* hydroxylated monoclinic ZrO₂ (1̄11) surface with a bridging OH density of 4.5 nm⁻², tricarbonyl(trimethylenemethane)ruthenium adsorbed, in-plane cell area 1.33 nm², pressure of the gas 10 Pa: transition-state theory on HSE06-D3(BJ)//r²SCAN+rVV10 (remark: not checked against measurements) log10 of the equilibrium site occupancy (fraction of sites) by the intact molecule at 250 °C, neglecting reactions -5.8
* amorphous Al2O3 with 7.2 OH per nm², isopropoxodimethylaluminium adsorbed on a full inhibitor layer of (dimethylamino)trimethylsilane (bound by SiMe3(NMe2) + H* → SiC3H9* + C2H7N; 2.7 per nm²), less one molecule per cell,, 1.11 nm² cell, gas at 10 Pa: transition-state theory on HSE06-D3(BJ)//r²SCAN+rVV10 (remark: not checked against measurements; one patch of a glass that a learned potential made; the slab has a lower form; with estimated vibrations) log10 of the equilibrium site occupancy (fraction of sites) by the intact molecule at 250 °C, neglecting reactions 0.0
* a-SiO₂ (4.1 OH/nm²), (1-ethyl-1,4-cyclohexadiene)(ethylbenzene)ruthenium adsorbed on a full inhibitor layer of (dimethylamino)trimethylsilane (bound by SiMe3(NMe2) + H* → SiC3H9* + C2H7N; 2.8 per nm²), in-plane cell area 1.45 nm², pressure of the gas 10 Pa: transition-state theory on r²SCAN+rVV10 (remark: not checked against measurements; crowded by its periodic images; one patch of a glass that a learned potential made; the slab has a lower form; with estimated vibrations) log10 of the equilibrium site occupancy (fraction of sites) by the intact molecule at 250 °C, neglecting reactions -10.0
* amorphous Si3N4 with 4.3 NH2 and 4.3 NH per nm², MoO2Cl2 adsorbed on a full inhibitor layer of benzoic acid (bound by PhCOOH + NH2* → C7H5O2* + NH3; 4.3 per nm²), 1.16 nm² cell, gas at 10 Pa: transition-state theory on rev-vdW-DF2//r²SCAN+rVV10 (remark: not checked against measurements; one patch of a glass that a learned potential made; the slab has a lower form; with estimated vibrations) log10 of the equilibrium site occupancy (fraction of sites) by the intact molecule at 400 °C, neglecting reactions -10.8
* Cu(111) (clean surface), bis(cyclopentadienyl)cobalt adsorbed on a full inhibitor layer of acetic acid (bound by AcOH → C2H3O2* + ½ H2; 6.7 per nm²), in-plane cell area 1.48 nm², pressure of the gas 10 Pa: transition-state theory on r²SCAN+rVV10 (remark: not checked against measurements; with estimated vibrations) log10 of the equilibrium site occupancy (fraction of sites) by the intact molecule at 250 °C, neglecting reactions -9.1
* Ru(0001) (clean surface), isopropoxodimethylaluminium adsorbed on a full inhibitor layer of aniline (bound by aniline → C6H6N* + ½ H2; 1.9 per nm²), in-plane cell area 1.57 nm², pressure of the gas 10 Pa: transition-state theory on rev-vdW-DF2//r²SCAN+rVV10 (remark: not checked against measurements; with estimated vibrations) log10 of the equilibrium site occupancy (fraction of sites) by the intact molecule at 250 °C, neglecting reactions -0.1
* a-TiO₂ (4.1 OH/nm²), bis(ethylcyclopentadienyl)ruthenium adsorbed on a full inhibitor layer of 3-hexyne (bound by hexyne + H* → C6H11*; 2.7 per nm²), less one molecule per cell,, in-plane cell area 1.46 nm², pressure of the gas 10 Pa: transition-state theory on optB88-vdW//r²SCAN+rVV10 (remark: not checked against measurements; one patch of a glass that a learned potential made; with estimated vibrations) log10 of the equilibrium site occupancy (fraction of sites) by the intact molecule at 250 °C, neglecting reactions -1.9
* W(110) (clean surface), Mo(CO)6 adsorbed on a full inhibitor layer of (dimethylamino)trimethylsilane (bound by SiMe3(NMe2) → SiC5H14N* + ½ H2; 2.0 per nm²), less one molecule per cell,, in-plane cell area 1.48 nm², pressure of the gas 10 Pa: transition-state theory on r²SCAN+rVV10 (remark: not checked against measurements; with estimated vibrations) log10 of the equilibrium site occupancy (fraction of sites) by the intact molecule at 250 °C, neglecting reactions -8.4